transition-state theory on optB88-vdW//r2SCAN+rVV10 gives the reaction Hf(NMe2)4 → HfC8H24N4(H)* (in which the surface's O-H bond parts, with what it took from the surface in brackets; Hf(NMe2)4 = tetrakis(dimethylamido)hafnium) at a full inhibitor layer of p-toluidine (bound by toluidine + OH* → C7H8N* + H2O; 4.2 per nm²) on amorphous HfO2 with 6.7 OH/nm² (in-plane cell area 1.19 nm², pressure of the gas 10 Pa) (remark: not checked against measurements; a higher saddle may lie on the way; one patch of a glass that a learned potential made; with estimated vibrations) an Arrhenius activation energy for reaction from the adsorbed state (250 °C) of 3.05 eV, a log k (base 10, k in s⁻¹) for the surface reaction from the adsorbed state at 250 °C of -19.5 and a log10 of the site-normalized forward reaction rate in s⁻¹ at 250 °C, treating the reaction as irreversible of -26.8.

rev-vdW-DF2//r2SCAN+rVV10 predicts that the reaction Ru(EtCp)* + H2 → RuH(EtCp)* + H* (with that H on an atom that held the fragment) on TiN(111), with a full layer of O in the places of the next N, and H on one O in three, carrying the product of O-H* + Ru(EtCp)(NC4H4) → O-Ru(EtCp)* + pyrrole (slab cell with a surface area of 0.93 nm²) (remark: not checked against measurements; the precursor's own reaction is doubtful) has a reaction barrier from the adsorbed state of 0.67 eV, a ΔETS (vs. separated reactants) of 0.56 eV and a ΔE, separated reactants → adsorbed products of 0.37 eV.

transition-state theory on rev-vdW-DF2//r2SCAN+rVV10 predicts that tricarbonyl(trimethylenemethane)ruthenium adsorbed on a full inhibitor layer of (3-aminopropyl)triethoxysilane (bound by APTES + H* → SiC7H18NO2* + C2H6O; 0.7 per nm²) on methyl-terminated amorphous SiO2 with residual OH (2.8 Si-CH3 and 1.4 OH per nm²), a model of SiOCH (slab cell with a surface area of 1.45 nm²) (remark: not checked against measurements; one patch of a glass that a learned potential made; the slab may have a lower form; with estimated vibrations) has an Arrhenius desorption activation energy of the intact molecule at 250 °C of 0.49 eV, a 150 °C rate constant for desorption as the intact molecule, as log10(k/s⁻¹) of 11.7 and a 250 °C rate constant for desorption as the intact molecule, as log10(k/s⁻¹) of 12.8.

r2SCAN+rVV10 predicts that the reaction C8H20NSi* + H2 → SiMe2(nBu)(NMe2) + H* at a full inhibitor layer of butyl(dimethylamino)dimethylsilane (bound by SiMe2(nBu)(NMe2) → SiC8H20N* + ½ H2; 2.0 per nm²) on bare W(110) (1.48 nm² cell) (remark: this method missed its lab check on layers' densities and losses) has a ΔE, separated reactants → adsorbed products of -0.41 eV, a reaction energy including product desorption, relative to the separated reactants of 0.45 eV and a by-product desorption energy of 0.87 eV.